Calculated properties

(100) Co1 F3 Na1 surface (space group Pnma, no. 62), 8.4 Å film | r²SCAN+rVV10 (remark: not the ground state) | total magnetic moment per atom 0.60 μ_B/atom
(100) Fe1 Ir2 surface (space group C2/m, no. 12), 18.6 Å film | DFT (PBEsol) (remark: not the ground state) | total magnetic moment per atom 0.74 μ_B/atom
Na2CrF4 (space group P21/c), (010) surface, 4.7 Å film | HSE06 hybrid DFT | total magnetic moment per atom 0.57 μ_B/atom
VPd5Cu4 (space group P4/mmm), (110) surface, 8.5 Å film | DFT (PBEsol) | total magnetic moment per atom 0.16 μ_B/atom
(100) Cl5 Ni1 Rb2 surface (space group I4mm, no. 107), 17.6 Å film | vdW-DF2 | total magnetic moment per atom 0.12 μ_B/atom
Pt2 Sn1 U1 (space group P63/mmc, no. 194) | r2SCAN meta-GGA | total magnetic moment per atom 0.44 μ_B/atom
MoFe2Pt3 (space group P4/mmm) | DFT-LDA | total magnetic moment per atom 1.08 μ_B/atom
CoNiCu (space group P4mm) | HSE06 hybrid DFT | total magnetic moment per atom 0.83 μ_B/atom
B1 Fe2 Si1 Y1 (space group I4mm, no. 107) | DFT-LDA | total magnetic moment per atom 0.58 μ_B/atom
FeCo4Ni3 (space group R3m), (11-20) surface, 6.1 Å film | DFT (PBEsol) | total magnetic moment per atom 1.47 μ_B/atom
(11-20) Fe2 Mn1 Ni1 surface (space group P3m1, no. 156), 3.7 Å film | DFT (PBEsol) | total magnetic moment per atom 2.47 μ_B/atom
HfCrFeAl (space group F-43m), (110) surface, 4.3 Å film | mBEEF | total magnetic moment per atom 1.14 μ_B/atom
(001) Co2 Cr1 Ir1 surface (space group Cmcm, no. 63), 6.0 Å film | r2SCAN meta-GGA (remark: doubtful) | total magnetic moment per atom 1.02 μ_B/atom
Cu1 F6 K2 Na1 (space group Fm-3m, no. 225) | HSE06 hybrid DFT (remark: not the ground state) | total magnetic moment per atom 0.20 μ_B/atom
MgY2Ni9 (space group R3m) | optB88-vdW | total magnetic moment per atom 0.12 μ_B/atom
AgCoF4 (space group Cmmm) | r2SCAN meta-GGA (remark: not the ground state) | total magnetic moment per atom 0.67 μ_B/atom